silver tellurite (Ag2TeO3) in P21/c | r²SCAN | principal EFG component V_zz at the Te site: -41.1 ×10²¹ V/m² | EFG asymmetry parameter η at the Te site: 0.07
ameghinite (NaB3O7H4) | r²SCAN | principal EFG component V_zz at the Na site: 0.45 ×10²¹ V/m² | EFG asymmetry parameter η at the Na site: 0.72 | absolute value of the nuclear quadrupole coupling constant of sodium: 1.14 MHz | max. NQR freq. (Na): 0.619 MHz
Zn4NiTi5 in P4/mmm | r²SCAN | principal EFG component V_zz at the Ni site: -2.62 ×10²¹ V/m² | EFG asymmetry parameter η at the Ni site: 0.00 | absolute value of the nuclear quadrupole coupling constant of nickel: 10.3 MHz | max. NQR freq. (Ni): 5.13 MHz
K2B2S7 in C2/c | r²SCAN | principal EFG component V_zz at the K site: 0.71 ×10²¹ V/m² | EFG asymmetry parameter η at the K site: 0.28 | absolute value of the nuclear quadrupole coupling constant of potassium: 1.04 MHz | max. NQR freq. (K): 0.525 MHz | principal EFG component V_zz at the B site: -0.21 ×10²¹ V/m² | EFG asymmetry parameter η at the B site: 0.95
Sc2Y2C3 in C2/m | r²SCAN | principal EFG component V_zz at the Y site: 16.2 ×10²¹ V/m² | EFG asymmetry parameter η at the Y site: 0.15 | principal EFG component V_zz at the Sc site: -6.19 ×10²¹ V/m² | EFG asymmetry parameter η at the Sc site: 0.70 | absolute value of the nuclear quadrupole coupling constant of scandium: 33.0 MHz | max. NQR freq. (Sc): 6.69 MHz
PbMn2F8 in I-42m | r²SCAN+U | principal EFG component V_zz at the Pb site: -3.58 ×10²¹ V/m² | EFG asymmetry parameter η at the Pb site: 0.00 | principal EFG component V_zz at the Mn site: -2.82 ×10²¹ V/m² | EFG asymmetry parameter η at the Mn site: 0.15 | absolute value of the nuclear quadrupole coupling constant of manganese: 22.5 MHz | max. NQR freq. (Mn): 6.72 MHz
Y2CrAgC in P4/mmm | r²SCAN | principal EFG component V_zz at the Y site: -14.8 ×10²¹ V/m² | EFG asymmetry parameter η at the Y site: 0.26 | principal EFG component V_zz at the Cr site: -16.4 ×10²¹ V/m² | EFG asymmetry parameter η at the Cr site: 0.00 | absolute value of the nuclear quadrupole coupling constant of chromium: 59.6 MHz | max. NQR freq. (Cr): 29.8 MHz
CoSc4 in I41/amd | r²SCAN | principal EFG component V_zz at the Sc site: -2.33 ×10²¹ V/m² | EFG asymmetry parameter η at the Sc site: 0.73 | absolute value of the nuclear quadrupole coupling constant of scandium: 12.4 MHz | max. NQR freq. (Sc): 2.51 MHz | principal EFG component V_zz at the Co site: -14.8 ×10²¹ V/m² | EFG asymmetry parameter η at the Co site: 0.00
PtZn4 in I4/m | r²SCAN | principal EFG component V_zz at the Zn site: 3.59 ×10²¹ V/m² | EFG asymmetry parameter η at the Zn site: 0.88 | absolute value of the nuclear quadrupole coupling constant of zinc: 10.6 MHz | max. NQR freq. (Zn): 2.86 MHz
NiPt6Cu in P4/mmm | r²SCAN | principal EFG component V_zz at the Ni site: 6.31 ×10²¹ V/m² | EFG asymmetry parameter η at the Ni site: 0.00 | absolute value of the nuclear quadrupole coupling constant of nickel: 24.7 MHz | max. NQR freq. (Ni): 12.4 MHz
CrBa3O6 in Cmc21 | r²SCAN | principal EFG component V_zz at the Cr site: -1.91 ×10²¹ V/m² | EFG asymmetry parameter η at the Cr site: 0.09 | absolute value of the nuclear quadrupole coupling constant of chromium: 6.93 MHz | max. NQR freq. (Cr): 3.47 MHz
HfMgSc6 in P4/mmm | r²SCAN | principal EFG component V_zz at the Mg site: 0.54 ×10²¹ V/m² | EFG asymmetry parameter η at the Mg site: 0.00 | absolute value of the nuclear quadrupole coupling constant of magnesium: 2.61 MHz | max. NQR freq. (Mg): 0.783 MHz | principal EFG component V_zz at the Hf site: 3.62 ×10²¹ V/m² | EFG asymmetry parameter η at the Hf site: 0.00
Cu2TaS4 in P-42m | r²SCAN+rVV10 | principal EFG component V_zz at the Cu site: 1.42 ×10²¹ V/m² | EFG asymmetry parameter η at the Cu site: 0.88 | absolute value of the nuclear quadrupole coupling constant of copper: 7.56 MHz | max. NQR freq. (Cu): 4.24 MHz | principal EFG component V_zz at the Ta site: 22.6 ×10²¹ V/m² | EFG asymmetry parameter η at the Ta site: 0.00
copper(III) oxide (Cu2O3) in Fdd2 | r²SCAN | principal EFG component V_zz at the Cu site: -13.0 ×10²¹ V/m² | EFG asymmetry parameter η at the Cu site: 0.11 | absolute value of the nuclear quadrupole coupling constant of copper: 69.0 MHz | max. NQR freq. (Cu): 34.6 MHz
Al3La2Si2 in C2/m | r²SCAN | principal EFG component V_zz at the La site: 4.36 ×10²¹ V/m² | EFG asymmetry parameter η at the La site: 0.40 | absolute value of the nuclear quadrupole coupling constant of lanthanum: 21.7 MHz | max. NQR freq. (La): 4.57 MHz | principal EFG component V_zz at the Si site: 2.54 ×10²¹ V/m² | EFG asymmetry parameter η at the Si site: 0.66
InGa5Al in P4/mmm | r²SCAN | principal EFG component V_zz at the In site: -6.57 ×10²¹ V/m² | EFG asymmetry parameter η at the In site: 0.00 | absolute value of the nuclear quadrupole coupling constant of indium: 123 MHz | max. NQR freq. (In): 20.4 MHz | principal EFG component V_zz at the Al site: -0.14 ×10²¹ V/m² | EFG asymmetry parameter η at the Al site: 0.00
In2Hf6N in Fm-3m | r²SCAN | principal EFG component V_zz at the Hf site: -34.4 ×10²¹ V/m² | EFG asymmetry parameter η at the Hf site: 0.00 | absolute value of the nuclear quadrupole coupling constant of hafnium: 2802 MHz | max. NQR freq. (Hf): 600 MHz | principal EFG component V_zz at the In site: 0.00 ×10²¹ V/m² | principal EFG component V_zz at the N site: 0.00 ×10²¹ V/m²
ZrPuRb2Se4 in P2/m | r²SCAN+rVV10 | principal EFG component V_zz at the Zr site: -2.34 ×10²¹ V/m² | EFG asymmetry parameter η at the Zr site: 0.48 | absolute value of the nuclear quadrupole coupling constant of zirconium: 9.97 MHz | max. NQR freq. (Zr): 2.87 MHz
Ta3S4 in P63/m | r²SCAN | principal EFG component V_zz at the Ta site: -8.02 ×10²¹ V/m² | EFG asymmetry parameter η at the Ta site: 0.17 | absolute value of the nuclear quadrupole coupling constant of tantalum: 615 MHz | max. NQR freq. (Ta): 131 MHz
TiMgSiO5 in Cc | r²SCAN | principal EFG component V_zz at the Mg site: -2.56 ×10²¹ V/m² | EFG asymmetry parameter η at the Mg site: 0.26 | absolute value of the nuclear quadrupole coupling constant of magnesium: 12.3 MHz | max. NQR freq. (Mg): 3.65 MHz | principal EFG component V_zz at the Ti site: -5.88 ×10²¹ V/m² | EFG asymmetry parameter η at the Ti site: 0.80
ZrIn2F6 in P-3m1 | r²SCAN+rVV10 | principal EFG component V_zz at the In site: -9.34 ×10²¹ V/m² | EFG asymmetry parameter η at the In site: 0.00 | absolute value of the nuclear quadrupole coupling constant of indium: 174 MHz | max. NQR freq. (In): 29.1 MHz | principal EFG component V_zz at the Zr site: -1.42 ×10²¹ V/m² | EFG asymmetry parameter η at the Zr site: 0.00
ThLiRbS3 in Cmcm | r²SCAN+rVV10 | principal EFG component V_zz at the Rb site: 1.35 ×10²¹ V/m² | EFG asymmetry parameter η at the Rb site: 0.07 | absolute value of the nuclear quadrupole coupling constant of rubidium: 4.37 MHz | max. NQR freq. (Rb): 2.19 MHz | principal EFG component V_zz at the Li site: -0.058 ×10²¹ V/m² | EFG asymmetry parameter η at the Li site: 0.87
WO(P2O7) in Pnma | r²SCAN | principal EFG component V_zz at the W site: -13.0 ×10²¹ V/m² | EFG asymmetry parameter η at the W site: 0.96
PbMo2O11Se2 in P-1 | r²SCAN+rVV10 | principal EFG component V_zz at the Pb site: -12.7 ×10²¹ V/m² | EFG asymmetry parameter η at the Pb site: 0.52
UCeO5 in C2/c | r²SCAN | principal EFG component V_zz at the Ce site: -11.3 ×10²¹ V/m² | EFG asymmetry parameter η at the Ce site: 0.79 | principal EFG component V_zz at the U site: -49.0 ×10²¹ V/m² | EFG asymmetry parameter η at the U site: 0.71
NpCoBaO6 in P312 | r²SCAN+U | principal EFG component V_zz at the Ba site: -16.5 ×10²¹ V/m² | EFG asymmetry parameter η at the Ba site: 0.00 | absolute value of the nuclear quadrupole coupling constant of barium: 94.0 MHz | max. NQR freq. (Ba): 47.0 MHz | principal EFG component V_zz at the Co site: -1.05 ×10²¹ V/m² | EFG asymmetry parameter η at the Co site: 0.00
Pt3Pd4Zr in Immm | r²SCAN | principal EFG component V_zz at the Zr site: 2.33 ×10²¹ V/m² | EFG asymmetry parameter η at the Zr site: 0.66 | absolute value of the nuclear quadrupole coupling constant of zirconium: 9.93 MHz | max. NQR freq. (Zr): 2.78 MHz
Tl2SrNb2O7 in C2/m | r²SCAN+rVV10 | principal EFG component V_zz at the Tl site: -10.7 ×10²¹ V/m² | EFG asymmetry parameter η at the Tl site: 0.60 | principal EFG component V_zz at the Sr site: 1.21 ×10²¹ V/m² | EFG asymmetry parameter η at the Sr site: 0.26 | absolute value of the nuclear quadrupole coupling constant of strontium: 8.94 MHz | max. NQR freq. (Sr): 1.48 MHz
ScHf3Zr2 in P-62m | r²SCAN | principal EFG component V_zz at the Sc site: 1.78 ×10²¹ V/m² | EFG asymmetry parameter η at the Sc site: 0.00 | absolute value of the nuclear quadrupole coupling constant of scandium: 9.49 MHz | max. NQR freq. (Sc): 2.03 MHz | principal EFG component V_zz at the Hf site: 15.2 ×10²¹ V/m² | EFG asymmetry parameter η at the Hf site: 0.05
WRuB in Pnma | r²SCAN | principal EFG component V_zz at the W site: 13.3 ×10²¹ V/m² | EFG asymmetry parameter η at the W site: 0.43 | principal EFG component V_zz at the Ru site: -6.85 ×10²¹ V/m² | EFG asymmetry parameter η at the Ru site: 0.21 | absolute value of the nuclear quadrupole coupling constant of ruthenium: 76.2 MHz | max. NQR freq. (Ru): 22.7 MHz
Zn3Ni2Hf in P6/mmm | r²SCAN | principal EFG component V_zz at the Hf site: 28.3 ×10²¹ V/m² | EFG asymmetry parameter η at the Hf site: 0.00 | absolute value of the nuclear quadrupole coupling constant of hafnium: 2308 MHz | max. NQR freq. (Hf): 495 MHz | principal EFG component V_zz at the Ni site: 1.65 ×10²¹ V/m² | EFG asymmetry parameter η at the Ni site: 0.00
BiSr2NaO in P4/mmm | r²SCAN+rVV10 | principal EFG component V_zz at the O site: 2.00 ×10²¹ V/m² | EFG asymmetry parameter η at the O site: 0.00 | absolute value of the nuclear quadrupole coupling constant of oxygen: 1.24 MHz | max. NQR freq. (O): 0.371 MHz